Calculated properties

Sr3Sc2O6 (I4/mmm) / DFT (r2SCAN) / formation energy: -3.37 eV/atom